{"formula": "VNi₇", "sg": "Amm2", "xc": "r2SCAN", "near-Fermi-level density of states (DOS, window half-width ≈ 0.4 eV) [states/eV per atom]": 1.539}
{"formula": "Ti₈C₃P₂N₃", "sg": "P3̄m1", "case": "As_P defect, with 25% arsenic", "xc": "r2SCAN+SOC", "near-Fermi-level density of states (DOS, window half-width ≈ 0.4 eV) [states/eV per atom]": 0.334}
{"formula": "TiTaCo₂", "sg": "P4/mmm", "xc": "MGGAC", "near-Fermi-level density of states (DOS, window half-width ≈ 0.4 eV) [states/eV per atom]": 0.696}
{"formula": "V₄AuSiB₂", "sg": "Amm2", "xc": "PBEsol", "near-Fermi-level density of states (DOS, window half-width ≈ 0.4 eV) [states/eV per atom]": 0.588}
{"formula": "Ag₂SnBiTe₄", "sg": "P2/m", "xc": "HSE06", "near-Fermi-level density of states (DOS, window half-width ≈ 0.4 eV) [states/eV per atom]": 0.224}
{"formula": "Zn", "sg": "R3̄m", "case": "Cd_Zn defect (site 1 of 2), with 3.7% cadmium", "xc": "PBEsol", "remark": "doubtful: the result may owe much to the strain of another method's geometry", "near-Fermi-level density of states (DOS, window half-width ≈ 0.4 eV) [states/eV per atom]": 0.207}
{"formula": "CsTcF₆", "sg": "R3̄m", "xc": "vdW-DF-C09", "remark": "doubtful: the average over energy may be far from the value at the Fermi level itself, and can even change the other way", "near-Fermi-level density of states (DOS, window half-width ≈ 0.4 eV) [states/eV per atom]": 1.041}
{"formula": "HfIr₃Ge₄", "sg": "Pm", "xc": "r2SCAN", "near-Fermi-level density of states (DOS, window half-width ≈ 0.4 eV) [states/eV per atom]": 0.409}
{"formula": "SrRhGeSi₂", "sg": "I4mm", "case": "V_Sr× defect, supercell size: 25 atoms", "xc": "HSE06", "near-Fermi-level density of states (DOS, window half-width ≈ 0.4 eV) [states/eV per atom]": 0.360}
{"formula": "Ti2Ta3Si4", "sg": "P21/c", "xc": "r2SCAN", "near-Fermi-level density of states (DOS, window half-width ≈ 0.4 eV) [states/eV per atom]": 0.402}
{"formula": "CaCo2BP", "sg": "I4mm", "case": "Pd substituting for Co, 1 in 10", "xc": "PBEsol", "near-Fermi-level density of states (DOS, window half-width ≈ 0.4 eV) [states/eV per atom]": 0.457}
{"formula": "TaSi2", "sg": "P3112", "case": "Pd substituting for Ta, 1 in 9", "xc": "optB88-vdW", "near-Fermi-level density of states (DOS, window half-width ≈ 0.4 eV) [states/eV per atom]": 0.305}